First-principles data

Calculations on La3Pt4Ge2 (space group C2/m) with hybrid DFT (HSE06) yield a density of states within about 0.2 eV of the Fermi level of 0.480 states/eV per atom.
Calculations on a neutral O interstitial (Oᵢ) in Ba₂FeO₆Sc (space group Fm-3m, no. 225) (supercell size: 40 atoms, reference: pure elements) with DFT (PBEsol) (remark: not the ground state) yield a formation energy of 1.8 eV.
Calculations on a neutral Cu vacancy in a sheet of Cu2SnCl6 (36-atom cell) with DFT (r2SCAN) yield a net spin moment of the cell of 1 μB and a largest spin moment on one atom of 0.228 μB.
Calculations on a (110)-oriented Ba₂Hf₃O₈ surface (space group C2/m, no. 12) (t_film = 11.4 Å) with TM (remark: doubtful: it includes the strain energy of another functional's geometry) yield a surface energy of 1.0 J/m2.